According to HSE, a H–Ta defect pair (H_{i}–Ta_{Hf}) in baddeleyite-type hafnium oxide (charge +1, spin 1/2, about C1 symmetry, nucleus: Ta with 7 O at 2.06 to 2.19 Å and 1 H at 2.35 Å, part of the defect and with the most spin) (remark: transition-metal guests' couplings missed their lab check; this charge is never the stable one; much of the isotropic part may be the PAW potential's error; the PAW potential made test molecules' isotropic parts too large; the orbital term is left out, and may be large; the isotropic part lacks core polarization; in a test radical the isotropic part was over 25% off the all-electron value) has a smallest-magnitude principal value of the ¹⁸¹Ta hyperfine coupling tensor of -376 MHz, an A(¹⁸¹Ta) principal component (intermediate in magnitude) of -428 MHz and a tantalum-181 principal hyperfine parameter of greatest magnitude of -610 MHz. At the HSE level, a Ta–La defect pair (Ta_{Hf}–La_{Zr}) in ordered Hf0.5Zr0.5O2 in Pc (polar orthorhombic phase, Hf and Zr in alternate (001) planes, charge -1, spin 1/2, about C1 symmetry, nucleus: Ta with 7 O at 1.93 to 2.30 Å, part of the defect and with the most spin) (remark: transition-metal guests' couplings missed their lab check; much of the isotropic part may be the PAW potential's error; the PAW potential made test molecules' isotropic parts too large; the orbital term is left out, and may be large; the isotropic part lacks core polarization; in a test radical the isotropic part was over 25% off the all-electron value) shows a smallest-magnitude principal value of the ¹⁸¹Ta hyperfine coupling tensor of -394 MHz, an A(¹⁸¹Ta) principal component (intermediate in magnitude) of -401 MHz and a tantalum-181 principal hyperfine parameter of greatest magnitude of -619 MHz.